Calculated properties

We ran r²SCAN+rVV10 on AlOBr [Iba2] and found that its net magnetic moment is 0.00 μB per atom.